Simulation summary

crystal & case & theory & remark & stiffened longitudinal acoustic velocity along c [km s⁻¹] \\
\hline
w-Al0.67Sc0.33N:La with La at 8.33% of cation sites & (0001) film, in-plane biaxial strain +2%, a single quasi-random Al28Sc16La4N48 configuration & LDA & not checked against measurements & 7.76 \\
w-GaN:Sc with Sc at 33.3% of cation sites & (0001) film, in-plane biaxial strain 0%, a single quasi-random Ga32Sc16N48 configuration & LDA & not checked against measurements & 7.02 \\